Simulation summary

Task: estimate the LAK on r2SCAN geometries result for an H atom (neighbours Ga at 1.55 Å (which has 3 O), Zn at 2.23 Å (4 O); nearest O at 2.40 and 2.64 Å) at an O vacancy holding one H (charge -1; as H on metal; the missing O was bonded to 3 Ga and 1 Zn; nearest metals Ga at 1.6 Å, Ga at 1.7 Å, Ga at 2.3 Å, Zn at 2.6 Å and Ga at 3.4 Å) in Ga-Zn-O in the amorphous phase (Ga:Zn at. ratio 5:1) (remark: such values missed their lab check, which had only other elements; a learned potential made the glass; metals trap two of the electrons).
Answer: nuclear quadrupole coupling constant C_Q of ²H 0.089 MHz and quadrupolar asymmetry parameter η_Q 0.06

Task: estimate the HSE06 on r2SCAN geometries result for an H atom (neighbours Ga at 1.61 Å (which has 3 O), Zn at 1.82 Å (3 O); nearest O at 2.80 and 2.80 Å) at an O vacancy holding two H (charge 0; as two H on metals; the missing O was bonded to 1 Ga and 2 Zn; nearest metals Ga at 1.8 Å, Zn at 2.0 Å, Zn at 2.1 Å, Zn at 2.8 Å and Zn at 3.7 Å) in Ga-Zn-O in the amorphous phase (Ga:Zn at. ratio 1:1) (remark: such values missed their lab check, which had only other elements; a learned potential made the glass).
Answer: nuclear quadrupole coupling constant C_Q of ²H 0.083 MHz and quadrupolar asymmetry parameter η_Q 0.21

Q: What does r2SCAN give for an H atom (neighbours Zn at 1.61 Å (which has 3 O), In at 1.87 Å (4 O); nearest O at 2.42 and 2.54 Å) at interstitial H (charge -1; as H on metal; nearest metals Zn at 1.6 Å, In at 1.9 Å, Zn at 2.7 Å, Zn at 3.0 Å and Zn at 3.1 Å) in In-Zn-O in the amorphous phase (In:Zn at. ratio 1:3) (remark: such values missed their lab check, which had only other elements; a learned potential made the glass; usually not the lowest form at this charge)?
A: The nuclear quadrupole coupling constant C_Q of ²H is 0.059 MHz and the quadrupolar asymmetry parameter η_Q is 0.60.

Q: What does LAK on r2SCAN geometries give for an H atom (of a hydroxyl; nearest O at 0.971 and 2.10 Å; its O has Ga at 2.03 Å (which has 5 O), Ga at 2.03 Å (5 O), In at 2.15 Å (6 O); H at 2.13 Å) at an O vacancy holding two H (charge +2; as one H on metal and a hydroxyl; the missing O was bonded to 2 In and 1 Ga; nearest metals Ga at 1.9 Å, In at 2.7 Å, Ga at 3.0 Å, Ga at 3.2 Å and In at 3.4 Å) in amorphous In-Ga oxide (In:Ga = 1:2) (remark: such values missed their lab check, which had only other elements; a learned potential made the glass)?
A: The nuclear quadrupole coupling constant C_Q of ²H is 0.275 MHz and the quadrupolar asymmetry parameter η_Q is 0.07.

Q: What does r2SCAN give for an H atom (of a hydroxyl; nearest O at 0.992 and 1.74 Å; its O has In at 2.14 Å (which has 5 O), In at 2.24 Å (6 O)) at two interstitial H from a split H2 (charge 0; as one H on metal and a hydroxyl; the metals nearest to either H are Zn at 1.6 Å, Zn at 1.7 Å, In at 2.6 Å, Zn at 2.6 Å and In at 2.6 Å) in In-Zn-O in the amorphous phase (In:Zn at. ratio 2:1) (remark: such values missed their lab check, which had only other elements; a learned potential made the glass)?
A: The nuclear quadrupole coupling constant C_Q of ²H is 0.212 MHz and the quadrupolar asymmetry parameter η_Q is 0.05.

Task: estimate the LAK on r2SCAN geometries result for an H atom (neighbours Zn at 1.60 Å (which has 3 O), Zn at 1.71 Å (3 O); nearest O at 2.63 and 2.75 Å) at an O vacancy holding one H (charge -1; as H on metal; the missing O was bonded to 1 In and 3 Zn; nearest metals Zn at 1.9 Å, Zn at 2.1 Å, In at 2.3 Å, Zn at 2.4 Å and Zn at 2.8 Å) in amorphous In-Zn oxide (In:Zn = 1:2) (remark: such values missed their lab check, which had only other elements; a learned potential made the glass; it may ionize in a larger cell; metals trap two of the electrons, and in HSE06 such forms are almost never as stable as charge +1).
Answer: nuclear quadrupole coupling constant C_Q of ²H 0.064 MHz and quadrupolar asymmetry parameter η_Q 0.42

Q: What does LAK on r2SCAN geometries give for an H atom (of a hydroxyl; nearest O at 1.000 and 1.55 Å; its O has Zn at 1.91 Å (which has 3 O), Zn at 1.96 Å (4 O)) at interstitial H (charge -1; as a hydroxyl; nearest metals Zn at 2.4 Å, Zn at 2.4 Å, Zn at 2.5 Å, In at 2.5 Å and In at 3.1 Å) in In-Zn-O in the amorphous phase (In:Zn at. ratio 5:1) (remark: such values missed their lab check, which had only other elements; a learned potential made the glass; metals trap two of the electrons, and in HSE06 such forms are almost never as stable as charge +1; includes a lasting rearrangement of the glass)?
A: The nuclear quadrupole coupling constant C_Q of ²H is 0.183 MHz and the quadrupolar asymmetry parameter η_Q is 0.01.

Q: What does r2SCAN give for an H atom (neighbours Ga at 1.93 Å (which has 4 O), In at 2.00 Å (5 O), In at 2.23 Å (3 O); nearest O at 2.45 and 2.52 Å) at an O vacancy with one H 2.6 Å away (charge -1; as H on metal; the missing O was bonded to 3 In and 1 Ga; the metals nearest to the vacant site are In at 1.7 Å, Ga at 2.2 Å, In at 2.2 Å, Ga at 2.5 Å and Ga at 3.5 Å) in amorphous In-Ga oxide (In:Ga = 2:1) (remark: such values missed their lab check, which had only other elements; a learned potential made the glass; metals trap two of the electrons, and in HSE06 such forms are almost never as stable as charge +1)?
A: The nuclear quadrupole coupling constant C_Q of ²H is 0.031 MHz and the quadrupolar asymmetry parameter η_Q is 0.79.

Task: estimate the r2SCAN result for an H atom (neighbours In at 1.89 Å (which has 4 O), In at 2.07 Å (6 O); nearest O at 2.52 and 2.53 Å) at an O vacancy holding two H (charge 0; as two H on metals; the missing O was bonded to 2 In and 2 Zn; nearest metals Zn at 2.0 Å, In at 2.1 Å, Zn at 2.5 Å, In at 2.7 Å and In at 3.4 Å) in In-Zn-O in the amorphous phase (In:Zn at. ratio 1:1) (remark: such values missed their lab check, which had only other elements; a learned potential made the glass; the structure isn't a minimum in HSE06).
Answer: nuclear quadrupole coupling constant C_Q of ²H 0.037 MHz and quadrupolar asymmetry parameter η_Q 0.86